Simulation summary

Calculations on a (01-1)-oriented surface of ordered TiGe0.125Si0.875 (space group P-1) (TiGe termination above TiSi) with DFT (r2SCAN) yield a work function φ of 3.86 eV.

With hybrid DFT (HSE06), we obtain for a (20-1)-oriented surface of PdGeSeS2 (space group C2/m) (Se termination above Pd, from the bulk band edges) an EA of 4.25 eV.

With r²SCAN with HSE06 band edges, we obtain for a Be_B center in Ca3B2N4 (space group Pnnm) (8h site at (0.24, 0.0, 0.26)) (remark: further charges may be stable) a ZPL position for electron capture by a center of charge 0 of 2.57 eV, a relaxation energy for electron capture in charge state 0 of 0.70 eV, an average phonon energy ⟨ħω⟩ for electron trapping at a defect of charge 0 of 62 meV, a Huang–Rhys factor S (lower bound, electron capture, q = 0) of 11.3, a classical energy barrier to non-radiative electron capture by the defect in charge state 0 of 1.23 eV and a luminescence peak if a centre of charge 0 captures an electron radiatively of 1.86 eV.

With DFT (r2SCAN), we obtain for a (10-10)-oriented surface of Sm3NaSiS7 (space group P6_3) (S termination above S and Sm) a surface energy of 0.70 J/m^2.

Calculations on Cl on O's site in Y4Al2O9 (space group P21/c) (site 4e at 0.08 0.51 0.39, in the growth that favours it most) with r²SCAN with HSE06 band edges yield a formation energy at the VBM for charge state +1 of -3.46 eV and a formation energy at the VBM for charge state -1 of 7.44 eV.

With DFT (r2SCAN), we obtain for a (010)-oriented surface of V4CaO10 (space group Pmm2) (half a layer of O termination above VO) a work function φ of 6.81 eV.

Calculations on a H_i center in WSr3O6 (space group R-3) with hybrid DFT (HSE06) yield a (-/+) CTL above the VBM of 3.83 eV and a (-/+) CTL below the CBM of 0.90 eV.

Calculations on a random alloy of Hf0.048Pt0.952Se2 (space group P-3m1) with hybrid DFT (HSE06) yield a calculated band-gap energy of 0.31 eV.

With hybrid DFT (HSE06), we obtain for a Fe_Mg center in ordered Mg0.5Zn0.5Se (space group P-4m2) a ZPL position for electron capture by a center of charge +1 of 2.32 eV, a relaxation energy for electron capture in charge state +1 of 0.32 eV, an average phonon energy ⟨ħω⟩ for electron trapping at a defect of charge +1 of 27 meV, a Huang–Rhys factor S (lower bound, electron capture, q = +1) of 11.8, a classical energy barrier to non-radiative electron capture by the defect in charge state +1 of 3.10 eV and a luminescence peak if a centre of charge +1 captures an electron radiatively of 2.00 eV.

With r²SCAN+rVV10 with HSE06 band edges, we obtain for N on O's site in kermesite (Sb2OS2) (space group P-1) (site 2i at 0.07 0.91 0.07) a number of unpaired electrons in the +2 charge state of 1, a number of unpaired electrons in the +1 charge state of 0.00, a number of unpaired electrons in the 0 charge state of 1 and a number of unpaired electrons in the -1 charge state of 0.00.

Calculations on a Ga_Zn center in Ga2ZnSe4 (space group P-42m) with r²SCAN with HSE06 band edges yield a (0/+) CTL above the VBM of 2.15 eV and a (0/+) CTL below the CBM of 0.02 eV.

Calculations on a Ni_Mg center in Al14Mg3O24 (space group Cm) (2a (0.17, 0, 0.42)) with hybrid DFT (HSE06) yield a (0/+) CTL above the VBM of 1.31 eV, a (0/+) CTL below the CBM of 5.12 eV, a (-/0) CTL above the VBM of 5.04 eV and a (-/0) CTL below the CBM of 1.39 eV.

With r²SCAN with HSE06 band edges, we obtain for a Mg_Li center in HfLi2F6 (space group P-31m) (Δμ at the growth limit of lowest defect ΔHf) (remark: further charges may be stable) a defect formation energy at mid-gap of -2.01 eV.

Calculations on the (001) surface of scheelite-type LuVO4 (space group I41/a) (ending in 2 O over LuV, from the bulk band edges) with hybrid DFT (HSE06) yield an IP of 8.48 eV.

Calculations on a (211)-oriented surface of Ir7Sc4Si6 (space group Im-3m) (half a layer of Sc termination above Si) with DFT (r2SCAN) yield a work function φ of 4.19 eV.

Calculations on a (210)-oriented surface of IrTiSi (space group Pnma) (Si termination above Ti) with DFT (r2SCAN) yield a direction-averaged surface stress (tensile positive) of 2.4 N/m.

Calculations on a F_O center in Pr4Na5Si4O16F (space group I-4) (8g site at (0.2, 0.77, 0.05), under growth conditions most favorable to the defect) with r²SCAN with HSE06 band edges yield a formation energy at the VBM for charge state +1 of -3.16 eV, a formation energy at the VBM for charge state 0 of 2.02 eV and a formation energy at the VBM for charge state -1 of 6.87 eV.

Calculations on a (331)-oriented surface of half-Heusler SnRhTa (half a layer of Ta termination above Sn, from the bulk band edges) with hybrid DFT (HSE06) yield an IP of 4.85 eV.

With r²SCAN+U, we obtain for a (10-10)-oriented surface of VCa2O3 (space group P-3m1) (CaO termination above VO) a filled surface-state position with respect to the VB maximum of 0.42 eV, an energy of the lowest unoccupied surface state below the CBM of 1.24 eV and a direction-averaged surface stress (tensile positive) of 0.1 N/m.

Calculations on the C_O–In_Ga center in beta-Ga2O3 with hybrid DFT (HSE06) yield a pair binding energy (EF = Ev + Eg/2, positive if bound) of -0.46 eV, a pair binding energy (n-type limit, EF = Ec, positive if bound) of -0.04 eV and a pair binding energy (neutral pair from neutral constituents, positive if bound) of -0.18 eV.

Calculations on a (001)-oriented surface of Bi2Sr5O2 (space group P4/mmm) (half a layer of Bi termination above 2 Sr, from the bulk band edges) with hybrid DFT (HSE06) yield an EA of 4.33 eV.

With r²SCAN+rVV10 with HSE06 band edges, we obtain for a V_Se center in InBiSe3 (space group Cmc2_1) (Wyckoff position 4a at (0, 0.08, 0.34), chemical potentials most favourable to the defect) (remark: further charges may be stable) a formation energy at the VBM for charge state +2 of -0.46 eV and a formation energy at the VBM for charge state 0 of 1.47 eV.

Calculations on a V_Ba center in TaBa3NaO6 (space group R-3c) with hybrid DFT (HSE06) yield a (+/2+) CTL above the VBM of 0.12 eV and a (+/2+) CTL below the CBM of 4.80 eV.

Calculations on a (10-1)-oriented surface of MgBi4O8 (space group P-1) (Bi termination above O) with DFT (r2SCAN) yield a direction-averaged surface stress (tensile positive) of 0.3 N/m.